crystal & case & functional & remark & result \\
\hline
single Cl atom on freestanding 1L h-BN with one V_N defect & relaxed defect with distinct sides, one designated upper & RPBE-D3(0) on r2SCAN+rVV10 geometries & barely checked against measurements & energy released on binding the free atom at its most stable site 4.44 eV; formation energy at the deepest site with ½ Cl$_2$ as reference -3.14 eV; relative stability vs an adatom on the pristine sheet at the deepest site (negative = more stable) -3.82 eV \\
amorphous In-Zn oxide (In:Zn = 1:2) & O atom (neighbours Zn at 1.97 Å (which has 4 O), Zn at 1.99 Å (4 O), In at 2.11 Å (5 O), In at 2.23 Å (6 O)), defect-free, quenched sample 6, 1 eV broadening, energy scale calibrated to ZnO's measured peak & LAK with a full core hole on r2SCAN geometries & such values missed their lab check; a learned potential made the glass & oxygen K-edge XAS onset (0.25 Mb cross-section threshold) 531.80 eV; E$_{centroid}$ (O K-edge XAS, 528–548 eV) 538.42 eV; O K-edge XAS peak position (1st of 4 peaks) 533.4 eV; O K-edge XAS peak position (peak 2 of 4) 535.0 eV; O K-edge XANES peak position (peak 3 of 4) 537.7 eV; O K-edge XAS peak position (4th of 4 peaks) 545.0 eV \\
Ni at a (10-13)[1-210] STGB in hcp Ru & substitutional (Ru replaced), solute loading 2.25 atoms per nm² & r2SCAN & - & smallest distance between an nickel atom and any ruthenium atom 2.49 Å; Q$_{Bader}$ of solute Ni 0.01 e; additional expansion perpendicular to the boundary plane vs. the clean boundary -0.04 Å \\
a-InGaZnO (In:Ga:Zn = 1:1:2) & Zn atom (bonded to 4 O; 3.66 Å from the defect) at interstitial H (charge -1; as H on metal; nearest metals Zn at 1.6 Å, Ga at 1.7 Å, Ga at 3.5 Å, In at 3.5 Å and In at 3.6 Å) & r2SCAN & such values missed their lab check; a learned potential made the glass; usually not the lowest form at this charge & electric quadrupole interaction constant C_Q(⁶⁷Zn) 37.0 MHz; EFG asymmetry parameter η 0.81 \\